Within transition-state theory on rev-vdW-DF2//r²SCAN+rVV10, iodoethane adsorbed on amorphous HfO2 with 6.7 OH per nm² (1.19 nm² cell) (remark: not checked against measurements; one patch of a glass that a learned potential made) is found to have an activation energy for molecular desorption from the Arrhenius equation at 250 °C of 0.60 eV, a log10 of the rate constant for non-dissociative desorption in s⁻¹ at 150 °C of 9.1, a log10 of the rate constant for non-dissociative desorption in s⁻¹ at 250 °C of 10.5, a log10 of the rate constant for non-dissociative desorption in s⁻¹ at 350 °C of 11.4 and a log10 of the rate constant for non-dissociative desorption in s⁻¹ at 450 °C of 12.0.
the reaction Sc(CH3NCH2)(N(CH3)2)2* → Sc(N(CH3)2)2* + CH3NCH2* on Al/Sc-terminated Al3Sc(111) was studied in rev-vdW-DF2, where its d$_{TS}$(Sc-N), breaking bond equals 3.30 Å, its abs(ν$_{imag}$) at the TS, rigid slab equals 90 cm⁻¹, its net Bader charge of the adsorbate at the transition state equals -1.12 e and its E$_{ZPE}$(TS) − E$_{ZPE}$(IS) equals -0.01 eV.
Within LAK on r²SCAN geometries, an O atom (bonded to 2 Ga and 1 Zn; 3.84 Å from the defect) at an O vacancy (charge +2; the missing O was bonded to 1 In, 2 Ga and 1 Zn; nearest metals Ga at 2.2 Å, Ga at 2.2 Å, In at 2.3 Å, Zn at 2.7 Å and In at 3.3 Å) in InGaZnO$_4$ with an amorphous structure (remark: such values missed their lab check; a learned potential made the glass) is found to have an electric quadrupole coupling constant C_Q of the O-17 nucleus of 5.05 MHz.
Within one-shot HSE06 on r²SCAN+rVV10 orbitals and geometries, a free-standing (112)-oriented anatase TiO$_2$ film (I41/amd, 6 cation layers thick) (in-plane lattice relaxed, with areas as cut, bare) (remark: not checked against measurements; the k-mesh can miss a band edge) is found to have an ionization energy averaged over both surfaces of 8.88 eV.
Within ωB97M-V//r²SCAN+rVV10, H$_2$O$_2$ on a-Si$_3$N$_4$ with 4.3 NH$_2$ and 4.3 NH per nm² (coverage 0.86 per nm², intact) (remark: not checked against measurements; one small patch, and a learned potential made the glass; the surface is metastable, as it has a lower form) is found to have a ΔE$_{ads}$ (negative means binding) of -0.94 eV.
Within scalar-relativistic r²SCAN, a neutral Ag atom interacting with a neutral Os atom in vacuum (lowest electronic state found) is found to have an energy of the second-lowest electron configuration found relative to the lowest at r = 1.8 Å of 0.07 eV, an energy of the second-lowest electron configuration found relative to the lowest at r = 2 Å of 0.11 eV, an energy of the second-lowest electron configuration found relative to the lowest at r = 2.2 Å of 0.02 eV and an energy of the second-lowest electron configuration found relative to the lowest at r = 2.4 Å of 0.01 eV.
Within CCSD(T)//ωB97X-D3(BJ), the gas-phase EI fragmentation CF$_2$ClCF$_2$Cl + e⁻ → [CF$_2$ClCF$_2$]⁺ + Cl + 2e⁻ (parent molecule: 1,2-dichlorotetrafluoroethane) is found to have a thermochemical reaction threshold ΔE(0 K) of 12.54 eV.
Within one-shot HSE06 on r²SCAN+rVV10 orbitals and geometries, a freestanding Hf$_{0.5}$Zr$_{0.5}$O$_2$ membrane with (100) faces and 6 cation layers, derived from the polar oIII polymorph (Pca2_1) (polar axis c, Hf and Zr in alternate planes, in-plane lattice relaxed, with areas as cut, bare, faces named by its polarization as cut) (remark: not checked against measurements; the film left that phase as it relaxed, and what it became depends on the search) is found to have a surface excess energy per unit area relative to the parent crystal, averaged over both sides of 1.030 J/m^2 and an energy with respect to the bulk monoclinic (P21/c) phase of 339.3 meV per cation.
Within RPBE on r²SCAN+rVV10 geometries, a thin-film AlN(0001) capacitor (wurtzite phase, SrO-terminated SrVO$_3$(001) electrodes, short-circuited) (8 cation planes thick, cubic perovskite SrVO3 strained to fit the film, single domain) (remark: the same calculation in r2SCAN+rVV10 missed its lab check; an electrode reconstructed; an interface reacted; sensitive to spin; a band edge is near the Fermi level in r2SCAN+rVV10, so carriers may spill into the film; includes any change in the interface's bonding) is found to have a Δφ$_{Bn}$ on switching P from pointing toward the electrode to pointing away from it of 4.06 eV.
Y on Cu's site at the 1/2⟨110⟩ edge dislocation in Cu [Fm-3m] (Burgers vector 1/2⟨110⟩, line along ⟨112⟩, glide plane (111), one defect per 8.7 Å of line) was studied in DFT-PBEsol, where its nearest-neighbor distance of Y at the dislocation core equals 2.64 Å, its Löwdin charge on Y at the dislocation core equals -0.69 e, its distance of the lowest-energy site from the dislocation core centre equals 4.3 Å and its percentage excess in Voronoi volume at its preferred site in the pristine core equals 5.9 %.
Within ωB97M-V//ωB97X-D3(BJ), the gas-phase dissociative ionization e⁻ + ZnEt2(NH3) → ZnEt2 + NH3⁺ + 2 e⁻ (remark: not checked against measurements) is found to have a thermochemical reaction threshold ΔE(0 K) of 10.45 eV.
InGaZnO$_4$ (R3m) containing 1.4×10²¹ cm⁻³ of W_In defects (11.1% of In sites) (crystal with Ga and Zn in separate layers, periodic array of neutral dopants, at the undoped r2SCAN lattice, site symmetry m, no spin-orbit coupling) was studied in TASK on r²SCAN geometries (remark: not checked against measurements; dopant states pin the Fermi level, so the carrier count is an estimate), where its rigid-band E$_F$ − E$_{CBM}$ of the pure host at equal electron concentration equals 0.459 eV and its N(E$_F$) of the undoped host with rigid bands filled to the same electron concentration equals 8.4e+20 per eV per cm³.